{"compound": "cleavage of the Si-O bond in the hydrogen silsesquioxane model cluster SiH3-OSiH3 by aqueous H3PO4", "system": "microsolvated by 3 additional H2O, c(etchant) = 1 mol/L, direct path without an adduct", "method": "ωB97M-V/SMD//B3LYP-D4", "remark": "this method missed its lab check", "ΔG_RC relative to isolated reactants (T = 25 °C) [kJ mol⁻¹]": 32.7, "transition-state free energy relative to infinitely separated reactants at 25 °C (new Si–O bond forms as old Si–O bond breaks, with 3 H transfers) [kJ mol⁻¹]": 62.3, "relative Gibbs energy of the post-reaction complex (25 °C, separated reactants as zero) [kJ mol⁻¹]": 27.0}
{"compound": "a-InGaZnO (In:Ga:Zn = 1:3:6)", "system": "O atom (bonded to 1 Ga and 3 Zn; 3.30 Å from the defect) at interstitial H (charge +1; as a hydroxyl; nearest metals Zn at 2.4 Å, Ga at 2.5 Å, Zn at 2.6 Å, Zn at 2.8 Å and Zn at 2.9 Å)", "method": "LAK on r²SCAN geometries", "remark": "such values missed their lab check; a learned potential made the glass", "C_Q (e²qQ/h) of ¹⁷O [MHz]": 2.43}